Computed values

Task: estimate the HSE12s result for a (010) slab of ScAlO₃ (P2₁/m) (6.5 Å film).
Answer: theoretical lowest direct bandgap 5.284 eV